Simulation summary

Ti5C3O2 [R-3m, rhombohedral] by DFT-r2SCAN => density 5.05 g cm⁻³, E_compound − E_competing phases 29 meV atom⁻¹, cohesive energy per atom 6.95 eV/atom, density of states at the Fermi level 0.30 per eV per atom